CdMg5O6(100) surface in C2/m, #12, d_slab = 13.9 Å by r²SCAN -> calculated band gap 1.6 eV
anatase-type zirconium oxide(001) surface, d_slab = 5.3 Å by HSE06@PBE -> calculated band gap 5.6 eV; vs experimental value: bulk ZrO2 (phase not stated): band gap = 5.8 eV (indirect)
Bi2SeS2 in Pm, #6, nanosheet, 1-layer-thick film by PBE+D3(BJ) -> calculated band gap 1.0 eV
Al in Fm-3m, (111) surface, 13.8 Å film by WC -> calculated band gap 0.0 eV; vs experimental value: bulk Al (Fm-3m): band gap = 0 eV (a metal, no gap)
NiCoBr4 in P2/m, #10, nanosheet, thickness of 2 layers by rev-vdW-DF2 -> calculated band gap 0.0 eV
ordered NaTa0.5Nb0.5O3 in Fm-3m, #225 by PBE -> calculated band gap 1.9 eV
GaAl2P3 in Imm2, (010) surface, 11.6 Å film by HSE06@PBE -> calculated band gap 1.9 eV
C11b PdTi2(100) surface, d_slab = 6.2 Å by PBEsol -> calculated band gap 0.0 eV
ordered Zn0.5Cd0.5S in P-4m2, #115 by B3LYP -> calculated band gap 3.0 eV
zinc-blende Si0.5Ge0.5(110) surface in F-43m, #216, 9.9 Å layer with hydrogen surface passivation by SCAN -> calculated band gap 1.4 eV; vs experimental value: Si0.5Ge0.5 (alloy, amorphous): optical gap = 1.43 eV (film, hydrogenated a-Si,Ge:H, about 50 at.% Ge, magnetron sputtered, Tauc plot)
InZn3Se3S in P4/mmm, #123 by PBEsol -> calculated band gap 0.0 eV
HfTiO4 in P21/m, (010) surface, 5.5 Å film by HSEsol -> calculated band gap 5.3 eV; vs experimental value: HfTiO4 (orthorhombic, Pbcn): optical gap = 3.42 eV (nanostructure, nanocrystalline sputtered film, allowed indirect transition, optical transmission)
Ga2NP(11-20) surface in P3m1, #156, d_slab = 7.1 Å by LDA -> calculated band gap 1.0 eV
ordered CdTe0.25S0.75 in P-43m, #215 by HSE06@PBE -> calculated band gap 1.5 eV
ferroelectric LiNbO3 in R3c, (11-20) surface, 7.7 Å film by PBE -> calculated band gap 2.8 eV; vs experimental value: bulk LiNbO3 (ferroelectric, R3c): optical gap = 3.78 eV (direct, optical absorption)
CdZnO2 in P3m1 by HSEsol -> calculated band gap 1.4 eV
PbFCl-type SrFCl by HSE06@PBE -> calculated band gap 7.3 eV
HfZrO4 in Pmmn, (100) surface, 3.6 Å film by HSE06@PBE -> calculated band gap 5.5 eV
ordered K0.5Na0.5Ta0.5Nb0.5O3 in R3m, #160 by mBJ -> calculated band gap 3.2 eV
galena (lead sulphide), (001) slab, d_slab = 8.8 Å by HSE06@PBE -> calculated band gap 1.4 eV; vs experimental value: bulk PbS (cubic, Fm-3m): band gap = 0.41 eV (298 K)
Y2Sc3N5 in I4/mmm, (110) surface, 9.3 Å film by r²SCAN -> calculated band gap 0.5 eV
Sn7ZnO8 in Cm, sheet, 2 layers by PBE+D3(BJ) -> calculated band gap 1.3 eV
CoFeCrSi(110) surface in F-43m, #216, d_slab = 6.0 Å by PBE (remark: doubtful) -> calculated band gap 0.0 eV
Al6As2PSb3 in Cm, #8 by PW91 -> calculated band gap 0.5 eV